Computed values

Task: estimate the Stillinger-Weber (force field) result for Hg₅Se₂Te₃ (R3m, no. 160).
Answer: softest optical mode frequency at q = 0 (negative if unstable) 22.62 1/cm

Task: estimate the PET-MAD-S 1.6 (machine-learned potential) result for BeMgGeTe₄ (I4̄, no. 82).
Answer: softest optical mode frequency at q = 0 (negative if unstable) 58.58 1/cm

Q: What does PET-OMat-S (machine-learned potential) give for BaLaCu2Ge2 (P-3m1)?
A: The softest optical mode frequency at q = 0 (negative if unstable) is 55.24 1/cm.

Task: estimate the rVV10 result for Pt₂SSe₃ (Cm, no. 8) (4 GPa).
Answer: softest optical mode frequency at q = 0 (negative if unstable) 90.01 1/cm

Task: estimate the rVV10 result for Sn₃Se₄Te₂ (P3m1, no. 156) (2 GPa) (remark: doubtful: it relaxed to a cell whose proportions differ from the given one's by over 8%).
Answer: softest optical mode frequency at q = 0 (negative if unstable) 19.67 1/cm

Task: estimate the r²SCAN result for ZrTi2AgN (P4/mmm) (-1% uniaxial strain along [110]).
Answer: softest optical mode frequency at q = 0 (negative if unstable) 120.7 1/cm

Q: What does PBEsol give for Sn3Ge3N8 (R-3m)?
A: The softest optical mode frequency at q = 0 (negative if unstable) is 128.4 1/cm.

Task: estimate the HISS result for ScIrGa₂ (Cmcm, no. 63) (4.5 GPa).
Answer: softest optical mode frequency at q = 0 (negative if unstable) 69.09 1/cm

Task: estimate the r2SCAN+D3(BJ) result for HgP₂ (P6₃/mmc, no. 194) (4 GPa).
Answer: softest optical mode frequency at q = 0 (negative if unstable) 21.29 1/cm

Q: What does r²SCAN give for CdHg₂ZnTe₄ (P4̄m2, no. 115)?
A: The softest optical mode frequency at q = 0 (negative if unstable) is 22.39 1/cm.

Task: estimate the HISS result for NbW₃ (P4/mmm, no. 123).
Answer: softest optical mode frequency at q = 0 (negative if unstable) 136.8 1/cm

Task: estimate the r²SCAN result for CsSrH₂F (P4/mmm, no. 123) (at the lattice parameters of CsCaH₂F).
Answer: softest optical mode frequency at q = 0 (negative if unstable) -37.35 1/cm, average ε_∞ 2.989, directionally averaged long-wavelength refractive index 1.729 and refractive index difference n_e − n_o 0.003